Calculated properties

r2SCAN+rVV10 shifted to the HSE06 gap run on calcium indium gallium telluride (Ca₂InGaTe₅) (No. 36) finished: refractive index along the a axis at 589 nm = 3.61, RI at 589 nm (along b) = 3.36, n (E ∥ c, λ = 589 nm) = 3.37
r2SCAN shifted to the HSE06 gap run on lanthanum niobium oxide (LaNb₇O₁₉) (No. 150) finished: n(E ⊥ c) at 589 nm = 2.37, n (E ∥ c, λ = 589 nm) = 2.44
r2SCAN+rVV10 shifted to the HSE06 gap run on C15H10CsNO5 (P21) finished: RI at 589 nm (along b) = 1.57, refractive index n for 589 nm light polarised at 43° to the c axis = 2.02, real part of the refractive index at 589 nm with the electric field 32° off the a axis = 2.06
r2SCAN+rVV10 shifted to the HSE06 gap run on Cs₃Ca₂At₂Cl₅ (No. 139) finished: n(E ⊥ c) at 589 nm = 1.81, n (E ∥ c, λ = 589 nm) = 1.83
r2SCAN+U+rVV10 shifted to the HSE06 gap run on barium manganese chloride (BaMnCl₄) (No. 141) finished: n(E ⊥ c) at 589 nm = 1.66, n (E ∥ c, λ = 589 nm) = 1.69
r2SCAN+rVV10 shifted to the HSE06 gap run on C₁₂H₁₄CuN₄O₄ (No. 43) finished: refractive index along the a axis at 589 nm = 1.70, RI at 589 nm (along b) = 1.67, n (E ∥ c, λ = 589 nm) = 1.63
r2SCAN shifted to the HSE06 gap run on IrPSe (Pca21) finished: refractive index along the a axis at 589 nm = 3.96, RI at 589 nm (along b) = 4.07, n (E ∥ c, λ = 589 nm) = 3.94
r2SCAN shifted to the HSE06 gap run on tin phosphide (SnP₇) (No. 14) finished: real part of the refractive index at 589 nm with the electric field 20° off the a axis = 4.00, RI at 589 nm (along b) = 4.38, refractive index n for 589 nm light polarised at 53° to the c axis = 4.36
r2SCAN shifted to the HSE06 gap run on potassium plutonium niobium oxide (K₂PuNb₃O₁₂) (No. 166) finished: n(E ⊥ c) at 589 nm = 2.35, n (E ∥ c, λ = 589 nm) = 2.34
r2SCAN+rVV10 shifted to the HSE06 gap run on C₁₄H₂₀N₂S₂ (No. 2) finished: real part of the refractive index at 589 nm with the electric field 51° off the a axis = 1.75, real part of the refractive index at 589 nm with the electric field 47° off the a axis = 1.81, refractive index for 589 nm light polarised at an angle of 31° to the b-axis = 1.92
r2SCAN+U+rVV10 shifted to the HSE06 gap run on Rb2CdCrCl6 (I4/mmm) finished: n(E ⊥ c) at 589 nm = 1.85, n (E ∥ c, λ = 589 nm) = 2.16
r2SCAN shifted to the HSE06 gap + spin-orbit coupling run on SrBi4Ti4O15 (Cmc21) finished: refractive index along the a axis at 589 nm = 2.44, RI at 589 nm (along b) = 2.50, n (E ∥ c, λ = 589 nm) = 2.42
r2SCAN+U shifted to the HSE06 gap run on LiV(HPO₄)₂ (No. 18) finished: refractive index along the a axis at 589 nm = 1.68, RI at 589 nm (along b) = 1.64, n (E ∥ c, λ = 589 nm) = 1.75
r2SCAN+U+rVV10 shifted to the HSE06 gap run on rubidium thallium cobalt bromide (Rb₃Tl₃CoBr₈) (No. 166) finished: n(E ⊥ c) at 589 nm = 1.85, n (E ∥ c, λ = 589 nm) = 1.89
r2SCAN shifted to the HSE06 gap run on potassium americium oxide (K₅AmO₅) (No. 12) finished: RI at 589 nm (along b) = 1.81, real part of the refractive index at 589 nm with the electric field 13° off the a axis = 1.83, refractive index n for 589 nm light polarised at 33° to the c axis = 1.85
r2SCAN+rVV10 shifted to the HSE06 gap run on PbH3SBr3 (Cm) finished: refractive index n for 589 nm light polarised nearly normal to the b–c plane = 2.14, RI at 589 nm (along b) = 2.19, refractive index n for 589 nm light polarised at 3° to the c axis = 2.23
r2SCAN shifted to the HSE06 gap run on Ba3CdSb2O9 (P-3m1) finished: n(E ⊥ c) at 589 nm = 2.12, n (E ∥ c, λ = 589 nm) = 2.13
r2SCAN+rVV10 shifted to the HSE06 gap run on Ba2As2S5 (Pca21) finished: refractive index along the a axis at 589 nm = 3.17, RI at 589 nm (along b) = 2.94, n (E ∥ c, λ = 589 nm) = 2.80
r2SCAN shifted to the HSE06 gap run on Li2HgInF8 (I-4m2) finished: n(E ⊥ c) at 589 nm = 2.72, n (E ∥ c, λ = 589 nm) = 1.55
r2SCAN+U shifted to the HSE06 gap run on Mn8O10Cl3 (P1) finished: refractive index n for 589 nm light polarised nearly normal to the b–c plane = 2.18, refractive index n for 589 nm light polarised at 7° to the c axis = 2.22, refractive index for 589 nm light polarised at an angle of 24° to the b-axis = 2.23
r2SCAN+U shifted to the HSE06 gap run on cadmium indium chromium oxide (CdInCrO₄) (No. 74) finished: refractive index along the a axis at 589 nm = 2.09, RI at 589 nm (along b) = 2.11, n (E ∥ c, λ = 589 nm) = 2.09
r2SCAN shifted to the HSE06 gap run on Cu₃Al₂(SeO₃)₆ (No. 14) finished: refractive index n for 589 nm light polarised at 36° to the c axis = 1.93, RI at 589 nm (along b) = 1.95, real part of the refractive index at 589 nm with the electric field 30° off the a axis = 1.98
r2SCAN+U shifted to the HSE06 gap run on strontium chromium oxide (SrCr₂O₄) (No. 11) finished: refractive index n for 589 nm light polarised normal to (001) = 2.04, RI at 589 nm (along b) = 2.09, refractive index along the a axis at 589 nm = 2.10
r2SCAN+rVV10 shifted to the HSE06 gap run on potassium thallium bismuth sulfide (K₃TlBi₂S₆) (No. 12) finished: refractive index n for 589 nm light polarised normal to (001) = 2.75, refractive index along the a axis at 589 nm = 3.21, RI at 589 nm (along b) = 3.24